r2SCAN + one-dimensional multiphonon theory with HSE06 coupling gives the O_i–H_i center in bixbyite indium oxide (Ia-3) (spin magnetic moments of 1 and 0 μB in charge states +2 and +1, respectively, metastable in charge state +1) (remark: the pair isn't bound at some charges; the host also self-traps holes; from an extrapolated curve; the repulsion is overstated; such values missed their lab check badly, and real capture can be far faster) a direct non-radiative multiphonon capture cross-section for holes at 300 K, defect initially in charge state +1 of 7.3e-24 cm².
LDA gives a bilayer of α-In2Se3-type Al2Te3 (fourfold side up) on α-In2Se3-type Al2Te3 (fourfold side down) sliding from AbBcA BaCcB to AbBcA CbAaC stacking (sites lettered from the bottom, anions in capitals) (remark: not checked against measurements; the LDA lacks long-range dispersion) an interlayer binding energy of 10.57 meV/Å^2.
LAK on r2SCAN geometries gives a Ga atom (bonded to 4 O; 3.01 Å from the defect) at an O vacancy holding one H (charge -1; as H on metal; the missing O was bonded to 1 In, 1 Ga and 2 Zn; nearest metals Zn at 1.9 Å, Zn at 2.0 Å, Ga at 2.2 Å, In at 2.2 Å and Ga at 3.4 Å) in amorphous In-Ga-Zn-O (In:Ga:Zn = 1:4:1) (remark: such values missed their lab check; a learned potential made the glass; metals trap two of the electrons, and in HSE06 such forms are almost never as stable as charge +1; includes a lasting rearrangement of the glass) a ⁷¹Ga NMR quadrupolar coupling parameter C_Q of 9.9 MHz.
ωB97X-D3(BJ) predicts that the gas-phase protolysis MoOCl2I2 + HI → MoOClI3 + HCl has a S(products) − S(reactants) at 298 K and 1 bar of -13.8 J/(mol K) and a ΣZPE(products) − ΣZPE(reactants) of 3.0 kJ/mol.
r2SCAN predicts that a F_i center in ordered inverse spinel zinc orthostannate (P4_122) has a Bader charge on F for defect charge state q = -1 of -0.79 e.
rev-vdW-DF2 gives WOCl4* → WCl4* + O* over Si-terminated tetragonal WSi2(112) in the presence of 4.8 CH3 per nm² (surface cell area 1.24 nm²) (remark: this method missed its lab check on clean surfaces' barriers; the clean surface was searched harder than the layer; it binds differently on the clean surface) a change in transition-state energy from the clean surface, with both energies relative to the gas of 1.93 eV.
ωB97X-D3(BJ) gives the reactant-side complex (gas-phase protolysis, RuF5 + CH3CH2OH → Ru(CH3CH2O)F4 + HF) (S = 3/2) an entropy with respect to the infinitely separated reactants (298 K, 1 bar) of -169.0 J/(mol K), a net Hirshfeld charge on the first reactant moiety of -0.29 e and an α minus β electron population on the first reactant's atoms of 2.98.
ωB97M-V//ωB97X-D3(BJ) predicts that the complex of TaClF4 with SiF(CH3)3 formed when TaF5 and SiCl(CH3)3 exchange ligands in the gas phase (multiplicity = 1) (remark: not checked against measurements) has an enthalpy relative to the separated reactants at 298 K of -76.3 kJ/mol.
optB86b-vdW on r2SCAN geometries predicts that Cd diffusion by exchange with a vacancy in orthorhombic zirconium disilicide (Cmcm) (on Si's site, paired with a Si vacancy, axes c < a < b) (remark: not checked against measurements) has a solute–vacancy binding energy (positive = attractive) of -0.14 eV.
HSE06 on r2SCAN geometries predicts that 3C-SiC (space group F-43m) doped with 1.5×10²¹ cm⁻³ V occupying 3.12% of the Si sites (periodic dopant array, charge state q = 0, cell fixed to the undoped r2SCAN lattice, local symmetry -42m, no SOC) (remark: not checked against measurements; another form is close in energy, and other methods may prefer it) has a net magnetic moment per dopant of 1 μ_B, a site-projected magnetic moment of V of 1.00 μ_B and a magnetization on the sites adjacent to V of -0.09 μ_B.
r2SCAN gives a C_O center in wurtzite zinc oxide (P6_3mc) (spin magnetic moments of 0 and 1 μB in charge states +6 and +5, respectively, metastable in charge state +6) (remark: one charge is never the lowest (negative U); an unsure charge correction; one charge would lose its carrier to a band; this method missed its lab check) a trap level Et − Ev (5+/6+) of -0.09 eV and a trap depth Ec − Et (5+/6+) of 1.35 eV.
DD-r2SCAN gives Sc on Hf's site next to a vacancy of O in monoclinic HfO2 (P21/c) (on the O site with 4 Hf neighbours at a mean 2.20 Å, net spin 1 μB at charge 0 and 0 μB at charge -1, in a metastable form at charge 0) a configuration-coordinate difference ΔQ between the q = 0 and q = -1 equilibrium geometries of 2.79 amu^½ Å and a ΔR_max between charge states 0 and -1 of 0.11 Å.
r2SCAN+rVV10 predicts that an N atom (in C7H13N2Ti; bonded to 2 H and Ti; accepting an H bond from N, donating an H bond to N) of the adsorbed product of the step N-Ti(C5H5)(NMe2)2* + NH3 → N-Ti(C5H5)(NH2)(NMe2)* + HNMe2 (earlier: TiCp(NMe2)3 binds at N-H and loses NMe2 as HNMe2) on TiN(111), with a full layer of NH in the places of the next N (coverage 1.08 per nm²) (remark: an idealized termination; the product may have lower forms) has a d_N-H of 1.01 Å, a d_N-Ti of 1.93 Å, a hydrogen-bond distance to the H of the donor N–H group of 2.13 Å, a H···N distance as donor D in D–H···N of 2.39 Å and a height along the surface normal, measured from the adsorbate-free slab's topmost heavy atom of 2.5 Å.
r2SCAN predicts that the La_Al–C_Al center in alpha-alumina (charge 0, C1 symmetry, local vibrational mode: the highest of 3) (remark: its lab check passed, but had no case like this) has a harm. freq. of 1300 cm⁻¹, a harmonic frequency with ¹³C substituted for ¹²C at the defect C atom of 1265 cm⁻¹ and a harmonic LVM frequency with one ¹⁶O located 1.33 Å from the defect C replaced by ¹⁸O of 1287 cm⁻¹.
r2SCAN+rVV10 predicts that the antipolar Pbca phase of HfO2 with 12.5% of the cations replaced by Gd, another 6.25% by Si and 3.12% of the O atoms removed for charge compensation (stress-free, Hf26Gd4Si2O62 SQS supercell, one configuration) has an ECN of Gd of 6.8, an average bond length of Gd of 2.315 Å, an ECN of Hf of 6.4, an average bond length of Hf of 2.118 Å, an ECN of Si of 4.9 and an average bond length of Si of 1.734 Å.
ωB97M-V/SMD//B3LYP-D4 gives the aqueous cleavage of the Hf-O bond of Hf(OH)3-OZr(OH)3 (a cluster model of doped or mixed HfO2) by HCl (explicit solvation by 3 extra waters, 1 molar etchant in preassociated form, bond from metal to entering group formed first) (remark: this method missed its lab check; the metal has fewer neighbors than in many solids, so may react far more easily than its film; the metal may hold too few waters; ωB97M-V's barriers on metals are below measured ones; forms with a further bridge, which can be much lower, were left out) an overall free-energy barrier ΔG‡ (25 °C, largest climb from the reactants or any earlier minimum) of 58.0 kJ/mol and a log₁₀(k_TST/s⁻¹) per bond (25 °C, [preassociated etchant] = 1 M) of 2.6.
r2SCAN+rVV10 predicts that the etch step *W + *OH + HF(g) → *W-F + H2O(g) (HF turning OH into H2O; once the site has reacted with 1 HF) on bare monoclinic WO3(001) (1.08 nm² cell) has a zero-point energy correction to the activation barrier, relative to the adsorbed state of -0.02 eV, a ZPE correction to the transition-state energy (vs. separated reactants) of 0.06 eV, a ZPE correction to E_ads before reaction of 0.07 eV and a difference in zero-point vibrational energy between the separated products and the separated reactants of 0.03 eV.
DD-r2SCAN predicts that an Al_Ti center in anatase (titanium dioxide) (total magnetic moment 2 μB for q = +1 and 1 μB for q = 0) (remark: the same atoms are lower as another defect; the host also self-traps holes; from an extrapolated curve; such barriers missed their lab check, and real ones can be far lower) has an Eb,p (classical, CC diagram, q = 0 before capture) of 0.02 eV and a Marcus barrier for valence-band hole capture by the 0 charge state of 0.03 eV.
HSE06 on r2SCAN geometries gives a Zn atom (bonded to 4 O; 2.61 Å from the defect) at an O vacancy (charge +2; the missing O was bonded to 1 In and 2 Zn; nearest metals Zn at 1.9 Å, Zn at 2.2 Å, Zn at 2.6 Å, In at 3.0 Å and In at 3.4 Å) in amorphous In-Ga-Zn-O (In:Ga:Zn = 1:1:4) (remark: such values missed their lab check; a learned potential made the glass) a ⁶⁷Zn NMR quadrupolar coupling parameter C_Q of -14.2 MHz.
HSE06 on r2SCAN geometries gives a Ga atom (bonded to 5 O; 2.47 Å from the defect) at interstitial H (charge -1; as a hydroxyl; nearest metals Ga at 2.4 Å, Ga at 2.5 Å, Ga at 2.5 Å, Ga at 2.7 Å and Ga at 2.8 Å) in In-Ga-O in the amorphous phase (In:Ga at. ratio 1:5) (remark: such values missed their lab check; a learned potential made the glass; metals trap two of the electrons, and in HSE06 such forms are almost never as stable as charge +1) a ⁷¹Ga NMR quadrupolar coupling parameter C_Q of 10.5 MHz.
r2SCAN+rVV10//rev-vdW-DF2 gives the reaction Cu(cyclo[CCH2CH2CHCHCH2CH2CH])(hfac)* → Cu(hfac)* + cyclo[CCH2CH2CHCHCH2CH2CH]* on Al/Cu-terminated θ-CuAl2(101) (hfac: hexafluoroacetylacetonate) (remark: this method puts whole depositions too far uphill) an energy of reaction with all species adsorbed separately of -0.73 eV.
r2SCAN+rVV10 predicts that regular Ga–O bond, near-interface, Al2SiO5 on GaN(0001) (0.1 Å into the amorphous Al2SiO5 from interface 1, the Ga face, (0001), of GaN against Al2SiO5, total charge 0, reaction: Ga-O + H2 → Ga-H + H-O) (remark: one path at one site in one model; the products have a lower arrangement; not checked against measurements) has a final-state energy, EFS, with the bare neutral site and H2 in the gas phase as the energy zero of 1.76 eV.
HSE06 gives the Ti_Si–P_Si center in 4H-silicon carbide (4H polytype, charge 0, spin 1/2, on the quasi-cubic site of Si and the quasi-cubic site of Si, about C1 symmetry, nucleus: Si with 4 C at 1.87 to 1.90 Å, 3.03 Å from the atom with the most spin) (remark: the isotropic part lacks core polarization) a ²⁹Si Fermi contact term of -22.5 MHz and a ²⁹Si anisotropic HFCC A_aniso (A∥ = A_iso + 2A_aniso) of -0.73 MHz.
TASK gives O on C's site with added H near the interface of nitrided SiO2 on the polar faces of 4H-SiC (Si-face 4H-SiC(0001)/nitrided SiO2 interface 1, 3.3 Å on the 4H-SiC side) (remark: one site in one model; a metastable level in HSE06; the same calculation in HSE06 missed its lab check) a Fermi level above the 4H-SiC VBM at which charge states +3 and +2 have equal formation energy of 1.28 eV.
vdW-DF2 gives SiHCl3 adsorbate on the clean (110) surface of tantalum (coverage 0.81 per nm², reacted: split into SiCl (on Ta), H (on Ta) and 2 × Cl (on Ta), 1 Si-H and 2 Si-Cl bonds opened) (remark: the same calculation in r2SCAN+rVV10 missed its lab check; other products may be lower) a reactive adsorption energy relative to the gas-phase molecule (negative = exothermic) of -4.73 eV.
HSE06-D3(BJ)//r2SCAN+rVV10 with a ωB97M-V cluster correction predicts that the reaction Si-H* + B(OEt)3 → Si-B(OEt)2* + EtOH (ligand exchange on a hydrogen-ended surface) on Si(100)-(2×1), with one H on each dimer atom (1.18 nm² cell) (remark: not checked against measurements) has a transition-state energy above the adsorbed reactants of 2.05 eV, a transition state energy ETS referenced to the non-interacting reactants of 1.45 eV, a transition-state energy relative to the adsorbed products of 0.73 eV and an overall ΔE‡ including the desorption step (greatest rise from any state to any that follows it) of 2.05 eV.
LAK with a full core hole on r2SCAN geometries gives an O atom (neighbours Zn at 1.97 Å (which has 4 O), Zn at 1.98 Å (4 O), Zn at 2.09 Å (4 O), In at 2.10 Å (6 O)) in In-Zn-O in the amorphous phase (In:Zn at. ratio 1:5) (defect-free, melt-quenched sample 6, broadened by 1 eV, energy scale aligned to the experimental peak of ZnO) (remark: not checked against measurements; a learned potential made the glass) a cross section at the 1st of 4 maxima in the O K-edge NEXAFS spectrum of 0.86 Mb, an O K-edge XANES peak height (absolute cross section, 2nd of 4 peaks) of 1.06 Mb, an O K-edge absorption cross section at the 3rd of 4 peaks of 0.34 Mb and an O K-edge XAS peak cross-section (peak 4 of 4) of 0.45 Mb.
PBE0-D3(BJ)/SMD//B3LYP-D4 with no outer waters gives the aqueous conversion of [Ce(H3SiO4)2(H2O)6]²⁺ (dodecahedral, singlet, ligand bound by 2 O, protonated at O ×6) to [Ce(H3SiO4)2(H2O)5]²⁺ (capped octahedral, singlet, ligand bound by 2 O, protonated at O ×6) (balanced by liquid water; ligand, in any protonation state: silicate) (remark: not checked against measurements) a change in standard Gibbs free energy at 25 °C of 15.7 kJ/mol.
r2SCAN predicts that an O atom (bonded to 3 Ga; 3.79 Å from the defect) at an O vacancy (charge +2; the missing O was bonded to 3 Ga; nearest metals Ga at 2.0 Å, Ga at 2.1 Å, Ga at 2.7 Å, Ga at 2.9 Å and Ga at 3.3 Å) in Ga-Zn-O in the amorphous phase (Ga:Zn at. ratio 5:1) (remark: not checked against measurements; a learned potential made the glass; includes a lasting rearrangement of the glass; without the cell's charged background, about 0.2 eV higher per unit of positive charge; with the core hole its sign may differ) has an O 1s binding energy shift without final-state effects, relative to the O average in the defect-free film of -0.29 eV and an initial-state ΔBE(O 1s) vs. the same atom without the defect of 0.20 eV.
HSE06 on r2SCAN+rVV10 geometries gives HfO2:Ba (Pca2₁, 6.25% cation-site substitution, 3.12% of O sites vacant for charge balance) (film constrained in plane to the (111) net of the polar phase, biaxially strained by -2%, own lowest-energy orientation, alloy modeled by one Hf30Ba2O62 SQS) (remark: not checked against measurements) a relative energy (polar Pca2_1 film = 0) of 0.0 meV per formula unit.
PBEsol ΔSCF on HSE06 geometries predicts that an In atom (bonded to 5 O at 2.04 to 2.32 Å; 3.1 Å from the defect's centre; 0.5 Å into the amorphous InGaZn4O7 from the interface) at an O vacancy (charge +2; 2.0 Å into the amorphous InGaZn4O7 from the interface) in a stack of a-HfO2-coated a-InGaZn4O7 (remark: atoms' shifts narrowly missed their lab check; one small model of the interface; includes a wider rearrangement of the stack; atoms move off their sites) has an In 3d binding energy shift relative to the average inside the defect-free amorphous InGaZn4O7 of 0.53 eV, an In 3d core-level shift in the initial-state approximation, relative to the average for atoms inside the amorphous InGaZn4O7 in the absence of the defect of 0.58 eV and a final-state shift ΔEFS(In 3d) vs. the mean line inside a-InGaZn4O7 without the defect of -0.05 eV.
optB86b-vdW on r2SCAN geometries predicts that an In_Ni center in orthorhombic dinickel silicide (Pnma) (most favorable crystallographically distinct site) (remark: not checked against measurements) has an In impurity formation energy, referenced to bulk In and bulk Ni of 2.99 eV.